InGaZnO4 [P2/m], Sn on In's site next to Zn on Ga's site, Ga and Zn ordered in rows, charge 0, on the In site with 6 O at 2.17 to 2.23 Å, atom: Zn with 5 O at 1.97 to 2.29 Å, part of the defect / PBEsol ΔSCF on r²SCAN geometries (remark: such values missed their lab check, which had only other elements) / Zn 2p BE shift vs. pristine crystal -0.24 eV